Hf4GeSiC2 [P-6m2]
functional: r2SCAN
unscreened plasma energy of free electrons: 4.85 eV
least unscreened plasma energy over polarisations: 4.17 eV
lowest plasmon: 19.98 eV
sunlight absorbed by an opaque piece: 45 %
daylight through a 10 nm film: 23 %
width of hyperbolic range: 0.00 eV

ordered SnAs0.75P0.25 [P4/mmm]
functional: r2SCAN
unscreened plasma energy of free electrons: 8.63 eV
lowest plasmon: 16.12 eV
plasmonic quality −ε1/ε2 at 633 nm: 0.16
sunlight absorbed by an opaque piece: 26 %
daylight through a 10 nm film: 9 %
width of hyperbolic range: 0.00 eV

Ga4CuPt3Ca2 [P-4m2]
functional: r2SCAN
unscreened plasma energy of free electrons: 4.87 eV
least unscreened plasma energy over polarisations: 3.75 eV
lowest plasmon: 13.82 eV
plasmonic quality −ε1/ε2 at 633 nm: 1.1
sunlight absorbed by an opaque piece: 29 %
daylight through a 10 nm film: 36 %

Ru5ZnSi4 [P4/mmm]
functional: r2SCAN
unscreened plasma energy of free electrons: 5.33 eV
least unscreened plasma energy over polarisations: 3.34 eV
sunlight absorbed by an opaque piece: 45 %
daylight through a 10 nm film: 40 %
mean interband ε2 from 800 to 2500 nm: 19

Ga9Ni2Sr [P6/mmm]
functional: r2SCAN
unscreened plasma energy of free electrons: 4.44 eV
least unscreened plasma energy over polarisations: 4.33 eV
lowest plasmon: 13.99 eV
plasmonic quality −ε1/ε2 at 633 nm: 0.45
sunlight absorbed by an opaque piece: 32 %
daylight through a 10 nm film: 13 %

Ga3Sr2Si [Fmmm]
functional: r2SCAN
unscreened plasma energy of free electrons: 2.50 eV
least unscreened plasma energy over polarisations: 2.18 eV
lowest plasmon: 12.33 eV
sunlight absorbed by an opaque piece: 57 %
daylight through a 10 nm film: 22 %
width of hyperbolic range: 0.00 eV

Sn2Pt3Pd3 [Pmmm]
functional: r2SCAN
unscreened plasma energy of free electrons: 2.12 eV
least unscreened plasma energy over polarisations: 1.92 eV
plasmonic quality −ε1/ε2 at 633 nm: 0.08
sunlight absorbed by an opaque piece: 38 %
daylight through a 10 nm film: 13 %
mean interband ε2 from 800 to 2500 nm: 35

CuFe3Zr2 [P63/mmc]
functional: r2SCAN
unscreened plasma energy of free electrons: 2.23 eV
least unscreened plasma energy over polarisations: 2.13 eV
lowest plasmon: 16.57 eV
plasmonic quality −ε1/ε2 at 633 nm: 0.14
sunlight absorbed by an opaque piece: 37 %
daylight through a 10 nm film: 17 %

CuPd3Ni2 [P4/mmm]
functional: r2SCAN
unscreened plasma energy of free electrons: 6.09 eV
least unscreened plasma energy over polarisations: 5.77 eV
plasmonic quality −ε1/ε2 at 633 nm: 0.75
sunlight absorbed by an opaque piece: 28 %
daylight through a 10 nm film: 24 %
width of hyperbolic range: 0.00 eV

Ta3CSb [Cmcm]
functional: r2SCAN
unscreened plasma energy of free electrons: 3.81 eV
least unscreened plasma energy over polarisations: 3.16 eV
lowest plasmon: 20.52 eV
sunlight absorbed by an opaque piece: 43 %
daylight through a 10 nm film: 25 %
width of hyperbolic range: 0.00 eV

PdY2 [Pnma]
functional: r2SCAN
unscreened plasma energy of free electrons: 2.52 eV
least unscreened plasma energy over polarisations: 1.81 eV
lowest plasmon: 12.12 eV
plasmonic quality −ε1/ε2 at 633 nm: 0.15
sunlight absorbed by an opaque piece: 48 %
daylight through a 10 nm film: 34 %

Ir2W3N [P4132]
functional: r2SCAN
unscreened plasma energy of free electrons: 2.64 eV
sunlight absorbed by an opaque piece: 37 %
daylight through a 10 nm film: 12 %
mean interband ε2 from 800 to 2500 nm: 53

AlPt3Si5 [C2/c]
functional: r2SCAN
unscreened plasma energy of free electrons: 4.94 eV
least unscreened plasma energy over polarisations: 4.78 eV
lowest plasmon: 20.92 eV
plasmonic quality −ε1/ε2 at 633 nm: 0.10
sunlight absorbed by an opaque piece: 46 %
daylight through a 10 nm film: 47 %

ordered Pd3In0.5Al0.5 [P4/mmm]
functional: r2SCAN
unscreened plasma energy of free electrons: 5.21 eV
least unscreened plasma energy over polarisations: 5.10 eV
plasmonic quality −ε1/ε2 at 633 nm: 0.17
sunlight absorbed by an opaque piece: 37 %
daylight through a 10 nm film: 17 %
width of hyperbolic range: 0.00 eV

Rh7Sc4P6 [Im-3m]
functional: r2SCAN
unscreened plasma energy of free electrons: 2.89 eV
lowest plasmon: 19.67 eV
sunlight absorbed by an opaque piece: 49 %
daylight through a 10 nm film: 21 %
mean interband ε2 from 800 to 2500 nm: 22

ordered Ba0.75Sr0.25Pd2 [R3m]
functional: r2SCAN
unscreened plasma energy of free electrons: 2.15 eV
lowest plasmon: 8.06 eV
sunlight absorbed by an opaque piece: 50 %
daylight through a 10 nm film: 23 %
width of hyperbolic range: 0.00 eV
mean interband ε2 from 800 to 2500 nm: 19